Computed values

| compound | space group | case | method | result |
|---|---|---|---|---|
| InGaAlP3 | P3m1 | neutral Al-on-Ga antisite (site 1 of 2), 36-atom cell, from the pure elements | PBEsol | formation enthalpy -0.4 eV |
| HfWN2 | P-6m2, hexagonal | (11-20) surface plane, slab thickness = 7.3 Å | LDA | ⟨dNN⟩ 2.091 Å; film thickness measured between the outermost atomic centers 5.945 Å; min. internuclear distance 1.981 Å |